low-density amorphous InGaZnO4 (4.75 g/cm³), O atom (bonded to 2 In and 1 Zn; 2.66 Å from the defect) at an O vacancy holding one H (charge -1; as H on metal; the missing O was bonded to 3 In; nearest metals In at 2.0 Å, In at 2.2 Å, In at 2.3 Å, Ga at 3.2 Å and Zn at 3.6 Å) by DFT (r2SCAN) (remark: not checked against measurements; a learned potential made the glass; it may ionize in a larger cell; metals trap two of the electrons, and in HSE06 such forms are almost never as stable as charge +1; without the cell's charged background, about 0.2 eV higher per unit of positive charge; with the core hole its sign may differ) => initial-state O 1s binding-energy shift (relative to its element's mean in the defect-free film) -0.58 eV, initial-state O 1s binding-energy shift (relative to the same atom without the defect) -0.25 eV